| Formula | Space group | System | Theory | Remark | Result |
|---|---|---|---|---|---|
| bare monoclinic HfO2(-111) | - | surface Hf atom (bonded to 6 O, and to N of the adsorbate; 0.9 Å below the adsorbate-free surface's top heavy atom) beside the adsorbed product of the step SiH2(NEt2)2 → SiH2(NEt2)* + NEt2*, coverage 0.76 per nm² | r²SCAN on r²SCAN+rVV10 geometries | the product may have lower forms | ground-state partial charge on Hf from Bader analysis 2.64 e; QTAIM charge of Hf in the presence of the core hole, including the hole's charge 2.75 e |
| bare Si(100), with buckled dimers (p(2×2)) | - | Hf atom (bonded to 4 N, and to 2 Si of the surface) of intact adsorbed Hf(NEtMe)4, coverage 0.42 per nm² | r²SCAN on r²SCAN+rVV10 geometries | less sure, as electrons probably drifted into a level that the hole pulls down | QTAIM charge of Hf in the presence of the core hole, including the hole's charge 2.08 e; adsorbate's uptake of Bader electrons in response to core ionisation (overstates the charge transfer) 0.59 |
| additional hafnium atom in the amorphous Ni₅₀Ta₅₀ matrix | - | geometry-optimized from the largest cavities, site average | r²SCAN | a learned potential made the glass | electrons lost by Hf at the lowest-barrier hop's transition state (Bader analysis) 1.09 e; Hf Bader volume in the transition state for the lowest-barrier migration hop 14.1 Å³; magnetic moment on Hf at the transition state for the lowest-energy-barrier hop 0 Bohr magnetons; Hf nearest-neighbor distance in the transition state of the easiest hop 2.42 Å |
| bare β-Si3N4(10-10) | - | Hf atom (in C6H17HfN3; bonded to 3 N, and to 2 N of the surface) of reacted Hf(NMe2)4 (split into C6H17HfN3 (on N and Si), H (on N) and C2H6N (on Si)), coverage 0.76 per nm² | r²SCAN on r²SCAN+rVV10 geometries | other products may be lower; less sure, as electrons probably drifted into a level that the hole pulls down | QTAIM charge of Hf in the presence of the core hole, including the hole's charge 2.29 e; adsorbate's uptake of Bader electrons in response to core ionisation (overstates the charge transfer) 0.43 |
| orthorhombic iridium monosilicide (IrSi) | Pnma, no. 62 | hafnium diffusing by the vacancy mechanism, Ir sublattice, paired with V_Ir, lattice parameters b < a < c | r²SCAN | - | QB(Hf, TS) from Bader charge analysis 1.82 e; transition-state hafnium magnetic moment 0 Bohr magnetons; V_rel (saddle point) 12.5 Å³; d_min(Hf-Si) at the TS 2.65 Å; d_min(Hf-Ir) at the TS 2.72 Å |